Computed values

DFT (r2SCAN) predicts that cubic cesium cadmium fluoride (Cs₃Cd₄F₁₂) (#229) has a mean atoms-in-molecules (AIM) charge on Cs of 0.92 e, a mean atoms-in-molecules (AIM) charge on Cd of 1.56 e and a mean atoms-in-molecules (AIM) charge on F of -0.75 e. DFT (r2SCAN) predicts that orthorhombic Y₆Co₂Ru intermetallic (#71) has a formation energy of -0.11 eV/atom. r2SCAN+rVV10 predicts that monoclinic gold aluminum telluride (AuAlTe) (#12) has a V/N of 24.3 Å³/atom. r2SCAN+rVV10 shifted to the HSE06 gap predicts that cubic Ca₄P₂Te (#227) has a RI (long-wavelength limit) of 2.29, an electronic dielectric constant of 5.23, an optical constant n at 589 nm of 2.50, an energy at which direct absorption first reaches 1 per micrometre of 2.91 eV, a calculated onset–gap separation (E_onset − E_gap) of 0.63 eV and an energy at which direct absorption first reaches 10 per micrometre of 3.16 eV. r2SCAN+U predicts that monoclinic Cu₂Fe₂Ge₄O₁₃ (#11) has a number of 4p electrons per germanium atom in filled states of 1.0, a Ge 4p-band center vs. VBM (occupied states) of -4.44 eV, a number of 2p electrons per oxygen atom in filled states of 5.1 and an O 2p-band center vs. VBM (occupied states) of -2.80 eV. r2SCAN+rVV10 predicts that monoclinic AmS₂Cl₂ (#12) has a V/N of 26.6 Å³/atom. DFT (r2SCAN) gives tetragonal Pt₂FeAl intermetallic (#123) an unscreened plasma frequency of 4.69 eV, an rms band velocity at the Fermi level of 5.92 ×10⁵ m/s, a ρλ of 14.3 ×10⁻¹⁶ Ω m², a lowest free-carrier plasma energy of 4.65 eV, a maximum plasma energy ħω_p of 4.79 eV and a resistivity scaling figure of merit ρλ for the best axis of 13.9 ×10⁻¹⁶ Ω m². DFT (r2SCAN) gives rhombohedral Rh₂Au₂Zn₃ intermetallic (#166) a DOS at the Fermi level of 0.23 per eV per atom. DFT (r2SCAN) gives orthorhombic scandium zirconium nitride (ScZr₂N₂) (#71) a nearest-neighbour bond length d(Zr–N) of 2.24 Å and a nearest-neighbour bond length d(Sc–N) of 2.29 Å. r2SCAN+rVV10 predicts that monoclinic rubidium indium sulfide (Rb₃InS₃) (#12) has an elastic constant C44 of 10.9 GPa, an elastic constant C55 of 13.9 GPa, an elastic constant C66 of 4.6 GPa, an elastic constant C15 of -3.9 GPa, an elastic constant C25 of 0.8 GPa and an elastic constant C35 of 3.5 GPa. DFT (r2SCAN) predicts that tetragonal VCrPt₂ intermetallic (#123) has a maximum ρλ over the transport axes of 10.6 ×10⁻¹⁶ Ω m² and a current spin polarization of -10 %. DFT (r2SCAN) predicts that MgZn2-type CsNa₂ has a mean Cs Bader volume of 60.0 Å³ and a mean Na Bader volume of 57.8 Å³. DFT (r2SCAN) gives cubic Sr₁₁Al₄Sn₃ intermetallic (#225) a logarithmic volume derivative of the magnetic moment of 0.24 and a bulk modulus of 29.3 GPa. r2SCAN+rVV10 shifted to the HSE06 gap predicts that monoclinic AgCm₂Cl₈ (#12) has a calculated onset–gap separation (E_onset − E_gap) of 0.40 eV, an energy at which direct absorption first reaches 10 per micrometre of 1.78 eV, a direct absorption coefficient at 589 nm of 18 per μm and an ideal solar cell efficiency for a 0.5 μm thick absorber with direct absorption only of 20.8 %. DFT (r2SCAN) gives tetragonal yttrium iron iridium phosphide (Y₂FeIr₄P₃) (#115) an elastic constant C11 of 305 GPa, an elastic constant C12 of 149 GPa, an elastic constant C13 of 148 GPa, an elastic constant C33 of 327 GPa, an elastic constant C44 of 87.1 GPa and an elastic constant C66 of 110 GPa. r2SCAN shifted to the HSE06 gap predicts that monoclinic rubidium lanthanum fluoride (Rb₃LaF₆) (#12) has a RI (long-wavelength limit) of 1.42, an electronic dielectric constant of 2.02, an optical constant n at 589 nm of 1.43, a long-wavelength birefringence of 0.005, a birefringence at 589 nm of 0.005 and an Abbe number of 86.